DFT results

compound, symmetry, theory, c44 [GPa], Poisson's ratio (Voigt–Reuss–Hill average), longitudinal sound velocity vl (polycrystalline) [km/s], polycrystalline shear wave velocity [km/s], Debye characteristic temperature from elastic data [K]
tetragonal ordered Al0.5Ga0.5N, No. 123, SevenNet-l3i5 (machine-learned potential), 205.4, 0.288, 8.494, 4.636, 736.8
trigonal ZnCd5S3Se3, No. 156, Stillinger-Weber (force field), 33.54, 0.249, 4.579, 2.646, 297.5